Simulation summary

Formula, System, Functional, Remark, Result
clean Ru(0001), "reaction [C8H18O3P]* + HfCl4 → Cl* + [C8H18O3P]HfCl3* at a full inhibitor layer of octylphosphonic acid (bound by OctPO3H2 → PC8H18O3* + ½ H2; 5.7 per nm²), 1.57 nm² cell, gas at 10 Pa", transition-state theory on optB88-vdW//r²SCAN+rVV10, "not checked against measurements; a lower path may exist; from a constrained structure, not a true saddle; the final products' energy is unknown; the top may be a constrained point on the way into the layer; with estimated vibrations", "log10(r_net / s⁻¹) per site at 150 °C, competing reactions neglected -41.5; log10(r_net / s⁻¹) per site at 250 °C, competing reactions neglected -33.6; log10(r_net / s⁻¹) per site at 350 °C, competing reactions neglected -28.2"
"TiN (100), bare", "reaction RuO4 → RuO3* + O* at a full inhibitor layer of methanesulfonic acid (bound by MeSO3H → CH3SO3* + ½ H2; 5.6 per nm²), less one molecule per cell,, 1.78 nm² cell, gas at 10 Pa", transition-state theory on rev-vdW-DF2//r²SCAN+rVV10, "not checked against measurements; a higher saddle may lie on the way; no saddle was found; the product can fall back, so it assumes a further step that takes 1 s; the products lie above the transition state; with estimated vibrations", "log10(r_net / s⁻¹) per site at 150 °C, competing reactions neglected -18.7; log10(r_net / s⁻¹) per site at 250 °C, competing reactions neglected -15.1; log10(r_net / s⁻¹) per site at 350 °C, competing reactions neglected -12.7"
"hydroxylated monoclinic HfO2(-111), with 2.3 terminal OH and 2.3 bridging OH per nm²", "reaction Ru(tmm)(CO)3 → RuC7H6O3* (in which the surface's O-H bond parts; Ru(tmm)(CO)3 = tricarbonyl(trimethylenemethane)ruthenium) at a full inhibitor layer of (dimethylamino)trimethylsilane (bound by SiMe3(NMe2) + H* → SiC3H9* + C2H7N; 3.1 per nm²), 1.31 nm² cell, gas at 10 Pa", transition-state theory on r²SCAN+rVV10, "not checked against measurements; a higher saddle may lie on the way; other bonds change too; the product can fall back, so it assumes a further step that takes 1 s; with estimated vibrations", "log10(r_net / s⁻¹) per site at 150 °C, competing reactions neglected -48.0; log10(r_net / s⁻¹) per site at 250 °C, competing reactions neglected -41.7; log10(r_net / s⁻¹) per site at 350 °C, competing reactions neglected -37.5"
bare W(110), "reaction MoCl5 → MoCl4* + Cl* at a full inhibitor layer of butylsilane (bound by SiH3(nBu) → SiC4H11* + ½ H2; 4.7 per nm²), 1.48 nm² cell, gas at 10 Pa", transition-state theory on optB88-vdW//r²SCAN+rVV10, "not checked against measurements; from a constrained structure, not a true saddle; other bonds change too; the adsorbed precursor is ionized, so this holds only at about one per cell; the inhibitors move aside, over an unknown barrier; the top is only an upper limit; the top may be a constrained point on the way into the layer; with estimated vibrations", "log10(r_net / s⁻¹) per site at 250 °C, competing reactions neglected 0.8; log10(r_net / s⁻¹) per site at 400 °C, competing reactions neglected 0.4; log10(r_net / s⁻¹) per site at 550 °C, competing reactions neglected -1.3"
methylated amorphous SiO2 with 2.8 Si-CH3/nm² and 1.4 OH/nm² (model of SiOCH), "reaction AlH3(NMe3) → AlH3* + NMe3 (AlH3(NMe3) = trihydrido(trimethylamine)aluminium) at a full inhibitor layer of (dimethylamino)trimethylsilane (bound by SiMe3(NMe2) + H* → SiC3H9* + C2H7N; 0.7 per nm²), 1.45 nm² cell, gas at 10 Pa", transition-state theory on ωB97M-V//r²SCAN+rVV10, not checked against measurements; no saddle was found; one patch of a glass that a learned potential made; the products lie above the transition state; the slab may have a lower form; with estimated vibrations, "log10(r_net / s⁻¹) per site at 150 °C, competing reactions neglected -4.2; log10(r_net / s⁻¹) per site at 250 °C, competing reactions neglected -3.1; log10(r_net / s⁻¹) per site at 350 °C, competing reactions neglected -2.5"
clean Cu(111), "reaction [C6H5FN]* + HfCl4 → Cl* + [C6H5FN]HfCl3 at a full inhibitor layer of FC6H4NH2 (bound by FC6H4NH2 → C6H5NF* + ½ H2; 5.4 per nm²), 1.48 nm² cell, gas at 10 Pa", transition-state theory on r²SCAN+rVV10, "not checked against measurements; a surface atom is drawn up, over an unknown barrier; no saddle was found; the products lie above the transition state; with estimated vibrations", "log10(r_net / s⁻¹) per site at 150 °C, competing reactions neglected -21.2; log10(r_net / s⁻¹) per site at 250 °C, competing reactions neglected -16.1; log10(r_net / s⁻¹) per site at 350 °C, competing reactions neglected -12.6"